Calculated properties

Q: What does GGA-PBEsol give for a substitutional Fe impurity at the Ag site in PtAg3 (Pm-3m, cubic) (8.33% Fe)?
A: The density of states within about 0.4 eV of the Fermi energy is 0.420 states/eV per atom, the electron spin polarization in an energy window around EF is -35.90 %, the total spin moment per cell is 3.978 Bohr magnetons and the maximum atom-resolved spin moment is 3.320 Bohr magnetons.

Q: What does r²SCAN give for Ru2NiB2 (P4/mbm, tetragonal)?
A: The density of states within about 0.4 eV of the Fermi energy is 0.622 states/eV per atom.

Task: estimate the HSE06 result for a substitutional Ga impurity at the Si site in NbNiSi (P4/nmm, tetragonal) (1 in 8).
Answer: density of states within about 0.4 eV of the Fermi energy 0.563 states/eV per atom

Task: estimate the GGA-PBEsol result for Sc8ZrN6 (R-3).
Answer: density of states within about 0.4 eV of the Fermi energy 0.359 states/eV per atom, arithmetic mean of the Voigt and Reuss shear moduli 78.98 GPa, modulus of elasticity (Hill average) 197.8 GPa, elastic constant C11 314.2 GPa, elastic constant C12 77.17 GPa and elastic constant C13 50.19 GPa

Q: What does LDA give for the neutral Te vacancy (site 2 of 2) in Hf3Se4Te2 (P3m1, trigonal) (36-atom cell)?
A: The density of states within about 0.4 eV of the Fermi energy is 0.295 states/eV per atom.

Task: estimate the GGA-PBEsol result for YMo3WCu3O12 (R-3, rhombohedral).
Answer: density of states within about 0.4 eV of the Fermi energy 0.510 states/eV per atom and mixing energy relative to YW4Cu3O12 and YMo4Cu3O12 in the Im-3 structure -7.575 meV per atom

Task: estimate the HSE06 result for a neutral Ga vacancy (site 1 of 3) in Ba2PdZn3Ga4 (P-4m2) (30-atom cell).
Answer: density of states within about 0.4 eV of the Fermi energy 0.395 states/eV per atom

Task: estimate the GGA-PBEsol result for the neutral Rh vacancy (site 5 of 5) in CrFeRh14 (P4/mmm, tetragonal) (32-atom cell).
Answer: density of states within about 0.4 eV of the Fermi energy 1.285 states/eV per atom, electron spin polarization in an energy window around EF 6.47 %, total spin moment per cell 7.022 Bohr magnetons and maximum atom-resolved spin moment 2.798 Bohr magnetons

Q: What does r²SCAN give for Zr3Si2 (P4/mbm, tetragonal)?
A: The density of states within about 0.4 eV of the Fermi energy is 0.685 states/eV per atom.

Task: estimate the mBEEF result for Pt2Si (I4/mmm) (remark: doubtful).
Answer: density of states within about 0.4 eV of the Fermi energy 0.270 states/eV per atom

Q: What does r²SCAN give for Sn3Ge2SiC2 (Pm)?
A: The density of states within about 0.4 eV of the Fermi energy is 0.218 states/eV per atom.

Task: estimate the r2SCAN-L result for a neutral native Ta interstitial in Y2TaNbSi2 (P-4m2, tetragonal) (24-atom cell).
Answer: density of states within about 0.4 eV of the Fermi energy 0.635 states/eV per atom

Q: What does SG4 give for a substitutional Lu impurity at the Ti site in L12 TiIr3 (1 in 8)?
A: The density of states within about 0.4 eV of the Fermi energy is 0.769 states/eV per atom.

Task: estimate the LDA result for a neutral Ag vacancy in AgS2 (Pa-3) (24-atom cell).
Answer: density of states within about 0.4 eV of the Fermi energy 0.450 states/eV per atom

Q: What does HISS give for a substitutional I impurity at the Te site (site 4 of 4) in NbWMo2Te8 (P-6m2, hexagonal) (1 in 32) (remark: doubtful: the cells may differ in a second way, such as a distortion that only some of them made, so their differences needn't come from the stated change)?
A: The density of states within about 0.4 eV of the Fermi energy is 0.214 states/eV per atom.

Q: What does GGA-PBEsol give for SrMgCu2 (P63/mmc)?
A: The density of states within about 0.4 eV of the Fermi energy is 0.463 states/eV per atom.